Compound  Symmetry  System  experiment  Method  Remark  Result
Tl3PO4  P63  Sb substituting for P, 1 in 4  -  DFT (LDA)  doubtful: it includes the strain energy of another functional's geometry  ΔE_sub 5.14 eV
MgZn₅S₅Se  P3m1  neutral vacancy on the sulfur sublattice (site 1 of 5), 36-atom cell, chemical potentials of the pure elements  -  DFT-HSE06  doubtful: it includes the strain energy of another functional's geometry  ΔEf 3.97 eV
CaAgF₃  R3c  neutral vacancy on the calcium sublattice, 30-atom cell, chemical potentials of the pure elements  -  PET-OMat-S (machine-learned potential)  -  ΔEf 9.27 eV
ScTi₂N₂ (010)  Immm  8.2 Å thin film  -  PBEsol+DMFT  -  maximum dynamically screened moment of a d shell in the paramagnetic state 0.185 μB; largest instantaneous d-electron local moment 1.494 μB; m*/m_band 1.180
LiAuP₂ (010)  C2/m  11.3 Å thin film  -  DFT-PBEsol  -  vacuum work function 4.85 eV
Ti₆WIr₅  Cmmm  -  -  PET-OMat-S (machine-learned potential)  -  volume 15.2 Å^3/atom
Zr₂Co₂Sn (100)  P4/mbm  14.2 Å thin film  -  DFT-HSE06  doubtful: it includes the strain energy of another functional's geometry  surface energy σ 1.92 J/m²
Heusler MnFe₂Ge (110)  -  7.9 Å thin film  -  DFT-r2SCAN  -  density of electronic states g(E) within roughly 0.2 eV on either side of the Fermi level 0.781 states/eV per atom; spin polarization near the Fermi level -26.49 %; largest local magnetic moment (spin contribution) 3.405 μB
Fe₆Ga  R3̄m  -  -  DFT-r2SCAN  -  lattice constant a 4.075 Å; lattice constant c 17.41 Å; calculated density 8.055 g/cm3; average nearest-neighbor distance 2.442 Å; shortest interatomic contact 2.409 Å
Mg₃YCu₈  Cm  neutral vacancy on the copper sublattice (site 4 of 4), 36-atom cell, chemical potentials of the pure elements  -  r²SCAN+SOC  doubtful: it includes the strain energy of another functional's geometry  ΔEf 1.34 eV
Cd₃Hg₂Te₅  Imm2  -  -  vdW-DF3-opt2  doubtful: it includes the strain energy of another functional's geometry  heat of formation -0.25 eV/atom
AsOF  P21/c  -  -  HSE06+D3(BJ)  -  calculated widest DOS gap near the Fermi level EF 5.354 eV; calculated electronic gap between occupied and empty levels 5.354 eV
TiRh3  Pm-3m  Sb substituting for Rh, 1 in 24  -  DFT-HSE06  -  density of electronic states g(E) within roughly 0.4 eV on either side of the Fermi level 0.486 states/eV per atom
Au₂Zn₃Sn₂  P6₃/mmc  gallium substituting for gold (11-fold site), substituted fraction x = 1/12  -  PET-OMAD-S (machine-learned potential)  -  ΔE_sub 1.03 eV
NaC₂O₂  P2₁/c  nitrogen substituting for oxygen (4-fold site), 12.5% N-doped  -  DFT-PBEsol  -  calculated electronic gap between occupied and empty levels 0.487 eV
In₄Ga₄S₃Se₅  P3m1  neutral vacancy on the gallium sublattice (next to 1 In and 3 S), 48-atom cell, chemical potentials of the pure elements  -  r²SCAN+rVV10  doubtful: it includes the strain energy of another functional's geometry  ΔEf 2.55 eV
Ti2WSi2  -  (101) film, about 11 Å thick (on the ordered crystal's own axes), with Nb for the outermost Ti  -  DFT-PBEsol  -  vacuum work function 4.05 eV
TaSn₂PtSe₈  P3m1  -  -  DFT-r2SCAN  -  density of electronic states g(E) within roughly 0.4 eV on either side of the Fermi level 0.192 states/eV per atom
AgGaTe₂  R3m  antimony substituting for tellurium (next to 1 Ag and 3 Ga), substituted fraction x = 1/14  -  r²SCAN-L  -  density of electronic states g(E) within roughly 0.4 eV on either side of the Fermi level 0.229 states/eV per atom
CaGa₂SnO₆  R3̄  -  -  DFT-PBEsol  -  electron band mass 0.35 m0
Sc4Sb4Se3S  I4mm  -  -  DFT-r2SCAN  -  volume 22.8 Å^3/atom
rhombohedral WS₂  -  -  optical gap = 2.07 eV (3R)  GW (G0W0@r²SCAN)  -  calculated band gap 1.47 eV
MgZnGa₆  P4/mmm  neutral hydrogen interstitial, 32 atoms per supercell  -  DFT-PBEsol  -  density of electronic states g(E) within roughly 0.4 eV on either side of the Fermi level 0.349 states/eV per atom
Sr2GaSbP  P21/m  (100) surface, 7.0 Å film  -  DFT-r2SCAN  -  density of electronic states g(E) within roughly 0.2 eV on either side of the Fermi level 0.276 states/eV per atom
Ga₃AlSeTe₅ (010)  Cm  4.1 Å thin film  -  DFT-r2SCAN  -  calculated band gap 1.84 eV
Ba₅V₅O₁₄  P3̄m1  bromine substituting for oxygen (2-fold site), substituted fraction x = 1/14  -  r²SCAN+D3(BJ)-ATM  doubtful: the run may have ended in a false, metastable or unconverged electronic or spin state  density of electronic states g(E) within roughly 0.4 eV on either side of the Fermi level 0.268 states/eV per atom; spin polarization near the Fermi level 95.28 %
Ir2Pt  Cmcm  (010) surface, 11.6 Å film  -  DFT-r2SCAN  -  vacuum work function 5.70 eV
GdCoSi₃ (100)  I4mm  4.0 Å thin film  -  DFT-r2SCAN  -  net magnetization 1.72 Bohr magnetons per atom
ScTiCu₄GaAl  P4/mmm  neutral antisite gallium on the aluminum sublattice, 32 atoms per supercell  -  EV93  -  density of electronic states g(E) within roughly 0.4 eV on either side of the Fermi level 0.318 states/eV per atom
Ag₂AlF₅ (010)  Immm  14.0 Å thin film  -  DFT-PBEsol  -  electron affinity (EA) 5.90 eV
SrMg₂SnSi  I4mm  gallium substituting for tin, substituted fraction x = 1/5  -  M06-SX  -  density of electronic states g(E) within roughly 0.4 eV on either side of the Fermi level 0.240 states/eV per atom
MoSi₇C₈  P3m1  indium substituting for silicon (site 4 of 7), 14.3% In-doped  -  r²SCAN+rVV10  -  density of electronic states g(E) within roughly 0.4 eV on either side of the Fermi level 0.160 states/eV per atom